AlCoMg14O16 [Pmmm]; r²SCAN+U; nearest-neighbour bond length d(Al–O): 1.84 angstrom; nearest-neighbour bond length d(Mg–O): 2.00 angstrom; nearest-neighbour bond length d(Co–O): 2.10 angstrom
CsHgCdF6 [C2/m]; r²SCAN; nearest-neighbour bond length d(Hg–F): 2.04 angstrom; nearest-neighbour bond length d(Cd–F): 2.13 angstrom; nearest-neighbour bond length d(Cs–F): 2.99 angstrom